First-principles data

Compound & Case & Method & Remark & Electronic reaction energy [eV] & Reaction free energy with each gas at 1 bar (200 °C) [eV] & Reaction free energy with each gas at 1 bar (300 °C) [eV] & Reaction free energy with each gas at 1 bar (400 °C) [eV] \\
\hline
reaction Ru(dmbd)(CO)3(g) + 10 N2O(g) → Ru(s) + 4 CO2(g) + 5 CO(g) + 5 H2(g) + 10 N2(g) & dmbd: 2,3-dimethylbutadiene & optB88-vdW//rev-vdW-DF2 & this method missed its lab check, putting depositions too far uphill & -17.69 & -28.04 & -29.85 & -31.68 \\
reaction 3 MoO2F2(g) + 4 CO(g) → Mo(s) + 2 MoOF3(g) + 4 CO2(g) & - & r2SCAN+rVV10//rev-vdW-DF2 & this method missed its lab check, putting depositions too far uphill & -2.23 & -1.18 & -1.01 & -0.85 \\